Calculated properties

Q: What does r2SCAN give for a CrFeNi2B4(112) slab (No. 25)?
A: The specific surface energy is 2.45 J/m^2.